Compound	Space group	System	Method	Result
Rh2Pd7	P-31m	(10-10) surface, 12.3 Å film	PBEsol	E_vac − E_F 4.83 eV
Ca3MnGa3Ge2	P-62m	(10-10) surface, 12.0 Å film	PBEsol	D(E) averaged from about 0.2 eV below to about 0.2 eV above E_F 0.508 states/eV per atom; near-E_F spin polarization -21.51 %; highest spin magnetic moment among all atomic sites 3.321 Bohr magnetons